HSE06 run on interstitial O in amorphous In-Zn oxide (In:Zn = 1:3), at a site where it rests at charge 0 as a peroxide ion, with O bonded to Zn at 1.98 Å, Zn at 2.04 Å, Zn at 2.42 Å, and O bonded to Zn at 1.98 Å, Zn at 2.04 Å (remark: a learned potential made the glass; not checked against measurements, and a related check on crystals missed; one site in one model) finished: trap level E_t − E_v (0/2−) = 1.73 eV
optB88-vdW//rev-vdW-DF2 run on reaction chd* → cyclo[CH2CHCHCHCHCH]* + H* on Al-terminated Al3Ti(110), chd: 1,3-cyclohexadiene (remark: the same calculation in rev-vdW-DF2 missed its lab check) finished: activation energy (E_a) relative to the adsorbed reactant state = 0.96 eV, E_TS relative to the gas-phase reactant = 0.13 eV
BEEF-vdW on rescaled rev-vdW-DF2 geometries run on Ru(10-10) slab with a single Mo-for-Ru substitution at 4.6 Å depth (remark: the same calculation in rev-vdW-DF2 missed its lab check on pure metals) finished: substitutional formation energy E_form (Mo supplied by solid molybdenum, Ru removed to solid ruthenium) = -0.26 eV
RPBE at r2SCAN's lattice run on 4H-silicon carbide (P63mc), O_C-N_C pair, 4H, q = +1, C1 defect symmetry finished: mean O–Si distance (defect O to 3 Si neighbours) = 1.814 Å, mean N–Si distance (defect N to 3 Si neighbours) = 1.825 Å
DD-r2SCAN run on InGaZnO4 (P2/m), interstitial F, with its cations ordered, in its lowest form at each charge (remark: the same atoms are lower as another defect; not checked against measurements) finished: Ω_rel for q = +1 with E_F at the valence-band maximum = 13.1 Å3, V_rel (q = +1, E_F = CBM) = 16.8 Å3
r2SCAN run on wurtzite aluminum nitride (P63mc), O_N center, charge -1, atom: Al with 1 O at 1.74 Å and 3 N at 1.87 to 1.89 Å, 1.7 Å from the defect finished: net Bader charge on Al in the ground state = 2.41 e, Al Bader charge variation ΔQ with respect to the perfect lattice = 0.01 e
CCSD(T)//PBE0-D3(BJ) run on gas-phase reaction InH2(iPr) → InH3 + propene (remark: not checked against measurements) finished: ΔH(298 K) of reaction = 81.1 kJ/mol
transition-state theory on rev-vdW-DF2//r2SCAN+rVV10 run on bare (110) face of tungsten, HfI4 adsorbed on a full inhibitor layer of ethanol (bound by EtOH → C2H5O* + ½ H2; 6.7 per nm²), surface cell area 1.48 nm², p = 10 Pa (remark: not checked against measurements; with estimated vibrations) finished: log10 of the equilibrium fractional coverage by the intact molecule at 250 °C, ignoring reactions = -9.8
r2SCAN+rVV10 run on Ca-Ti co-doped wurtzite GaN with 4.17% Ca and 4.17% Ti on the cation sites, zero external stress, random alloy modelled by one Ga44Ca2Ti2N48 SQS (remark: this method missed its lab check) finished: ε_∞ perpendicular to c = 5.56, ε∞ (E ∥ c) = 5.74
rev-vdW-DF2 on r2SCAN+rVV10 geometries run on hydrogenated amorphous silicon carbonitride (SiCN:H) with 21% H (modelled as Si46N32C26H28), reaction Si-C + NH3 → Si-NH2 + H-C of one molecule with one Si-C bond, at one 1.9 Å bond picked as typical, with the attacked Si bonded to 2 N and 2 C, and the leaving C to 2 H and 2 Si at angles of 107°, 110° and 112° to the bond (remark: barely checked against measurements; the glass is a bond-switching model; this glass's gap and easiest reactions may be those of defects; probably about 0.2 eV too low, to judge by coupled cluster on molecules; the highest of 2 saddles; a higher saddle may lie on the way) finished: barrier height ΔE‡ relative to the infinitely separated molecule and glass = 2.61 eV
DD-PBE0 on HSE06 geometries run on baddeleyite (zirconia), N_i center, charge -2, spin 1/2, about C1 symmetry, nucleus: O with 4 Zr at 2.14 to 2.28 Å, 2.89 Å from the atom with the most spin (remark: this charge is never the stable one) finished: isotropic ¹⁷O hyperfine constant A_iso = -4.19 MHz, A_dip(¹⁷O) (A∥ = A_iso + 2A_dip) = -1.63 MHz, oxygen-17 quadrupole coupling constant (QCC) = -0.71 MHz, Voronoi spin population of the atom = 0.008 electrons
LDA run on NaCl-type AlN with Ge on 18.8% of cation sites, compensated by 6.25% cation-site vacancies, zero external stress, random alloy modelled by one Al36Ge9N48 SQS (remark: the same calculation in r2SCAN+rVV10 missed its lab check) finished: energy relative to the wurtzite phase = 258.6 meV per formula unit
ωB97M-V/SMD//B3LYP-D4 run on second transition state in the aqueous cleavage of the Si-N bond of Si(OSiH3)2(OH)-NHSiH3 (a cluster model of silicon oxynitride) by H3PO4, 3 further explicit waters, etchant at 1 mol/L, associative path; at this point: Si-N breaks finished: bond order (Wiberg) of the Si–N linkage to the departing fragment = 0.19, partial charge on the central Si from IAO population analysis = 1.90 e, leaving N atom charge (IAO) = -0.98 e
DD-r2SCAN + one-dimensional multiphonon theory with HSE06 coupling run on β-silicon nitride, V_N center, N site, CN = 3 (Si), d_avg = 1.74 Å, M = 0 μB (q = -1), 1 μB (q = -2), metastable at q = -2 (remark: from an extrapolated curve; such values missed their lab check badly, and real capture can be far faster) finished: direct multiphonon-emission cross section for conduction-band electron capture at 300 K, q = -1 = 1.6e-19 cm²
B2GP-PLYP-D3(BJ)//ωB97X-D3(BJ) run on the gas-phase dissociative ionization e⁻ + GeH(OMe)3 → GeH(OMe)2⁺ + OCH3 + 2 e⁻ (remark: not checked against measurements) finished: thermochemical threshold E_th(0 K) = 10.88 eV
G0W0 from r2SCAN + r2SCAN+rVV10 relaxation energies run on 2H-molybdenum disulfide (P63/mmc), H_S center (remark: not converged with the cell's size; not checked against measurements) finished: trap level E_t − E_v (1+/0) = 0.22 eV
PBEsol run on pseudomorphic Nb on bare TiC(100) (remark: the same calculation in r2SCAN+rVV10 missed its lab check on wetting; the program warned about an electronic state) finished: average energy per atom to desorb the whole first monolayer as free atoms = 7.15 eV
RPBE//rev-vdW-DF2 run on splitting of adsorbed O2 into 2 adsorbed oxygen atoms on the rhodium (111) surface carrying 1.3 cyclopentadienyl groups per square nanometer, simulation cell of 1.57 nm² in the surface plane (remark: any barrier to entering the layer is left out) finished: E_TS relative to the gas-phase reactant = -0.87 eV
ωB97M-V//ωB97X-D3(BJ) run on gas-phase ion-pair formation e⁻ + RhCp(CO)(NMe3) → RhCp(CO)⁻ + NMe3⁺ + e⁻ (remark: not checked against measurements) finished: thermochemical threshold E_th(0 K) = 7.70 eV
r2SCAN run on amorphous In-Ga-Zn oxide (In:Ga:Zn = 2:1:1), O atom (bonded to 3 In and 1 Ga; 3.03 Å from the defect) at interstitial H (charge -1; as H on metal; nearest metals Ga at 1.5 Å, In at 2.3 Å, In at 2.9 Å, In at 3.1 Å and In at 3.3 Å) (remark: such values missed their lab check; a learned potential made the glass; usually not the lowest form at this charge; includes a lasting rearrangement of the glass) finished: ¹⁷O quadrupole coupling constant (C_Q) = 4.07 MHz, asymmetry parameter η of the electric field gradient tensor = 0.34
r2SCAN+rVV10 run on α-cristobalite SiO2(101) surface with 4.9 single silanols/nm², etch step (*CH2)SiF2(CH3) + HF(g) + NH3(g) → *CH3 + NH3(g) + SiF3(CH3)(g) (HF breaking the last Si-C back bond, with NH3 as the proton's relay), periodic slab with a lateral area of 1.63 nm² (remark: the saddle covers only a later part of the step) finished: Si-F distance at the transition state (a bond that the reaction forms) = 1.62 Å, N-H distance at the transition state (a bond that the reaction forms) = 1.02 Å, C-H distance at the transition state (a bond that the reaction forms) = 1.49 Å, fluorine–hydrogen separation in the transition state for the bond that breaks = 2.69 Å, nitrogen–hydrogen separation in the transition state for the bond that breaks = 1.25 Å, silicon–carbon separation in the transition state for the bond that breaks = 2.46 Å
LAK on r2SCAN geometries run on In-Ga-Zn oxide (amorphous, 1:1:4 metal atomic ratio), O atom (neighbours Ga at 1.82 Å (which has 4 O), Zn at 1.96 Å (3 O), In at 2.15 Å (5 O); 2.82 Å from the defect) at interstitial H (charge 0; as H on metal; nearest metals Zn at 1.7 Å, Zn at 1.7 Å, Zn at 3.3 Å, Ga at 3.4 Å and In at 3.5 Å) (remark: a learned potential made the glass; the structure isn't a minimum in HSE06; this form is never the stable one in HSE06) finished: s-orbital spin population in the atom's PAW sphere = 0.001 electrons, p-orbital spin population in the atom's PAW sphere = 0.053 electrons
HSE06 run on Si(001) with an overlayer of SiO2 (model 3), Si atom (bonded to 1 H at 1.59 Å and 3 Si at 2.31 to 2.33 Å; bonded to the added H; 7.4 Å into the Si from the interface) at interstitial H (charge +1; 8.3 Å into the Si from the interface) in a stack (remark: one small model of the interface) finished: q_IAO(Si) in the ground state = 0.23 e
r2SCAN+rVV10 run on adsorbate-free Mo (110) facet, Cl atom (bonded to 3 Mo of the surface; one of 2 alike) of reacted AlCl3 (split into AlCl (on Mo) and 2 × Cl (on Mo)), adsorbed at a surface density of 0.89 × 10¹⁴ per cm² (remark: other products may be lower) finished: d_min(Cl_ads–Mo_surf) = 2.50 Å, longest Cl–Mo bond length to the surface = 2.56 Å, vertical distance above the highest heavy atom of the adsorbate-free surface = 1.9 Å